DFT results

compound	symmetry	method	transverse acoustic velocity v_T in polycrystalline form [km s⁻¹]	Debye temperature from elastic constants [K]
ScAl4InN6	#12	PET-MAD-S 1.6 (machine-learned potential)	5.672	881.0
Sc3Y2InAl3N9	P31m	PET-OMAD-S (machine-learned potential)	4.871	722.8
Si3C5	#215	GFN1-xTB (tight binding)	7.445	1152
Hf2TiC3	#71	SevenNet-0 (machine-learned potential)	3.801	551.2
SnGeSi4O12	C2	SevenNet-l3i5 (machine-learned potential)	2.964	401.1
W2PN3	#8	r²SCAN	3.895	579.6
Be6TeSe5	#8	GFN1-xTB (tight binding)	3.847	484.1
In3AsP2	Cmc21	GFN1-xTB (tight binding)	2.069	230.7
YScAl2N4	#1	MACE-MPA-0 (machine-learned potential)	4.492	655.9
NiPtAs4	#14	PBE	2.816	358.5
CsScMoWO8	P3m1	MACE-MPA-0 (machine-learned potential)	2.084	245.8
Y3Th	Pm-3m	PET-MAD-S 1.6 (machine-learned potential)	1.707	177.3
Ga3AsP2O12	#5	MACE-MPA-0 (machine-learned potential)	2.738	370.3
Cd3CoSe3S	#38	PET-OMat-S (machine-learned potential)	1.828	204.6
Sc3Hf2ZrFeTe2	#38	MACE-MPA-0 (machine-learned potential)	2.206	264.1
Cd2MgZnS2Se2	#42	PET-OMat-S (machine-learned potential)	2.121	240.4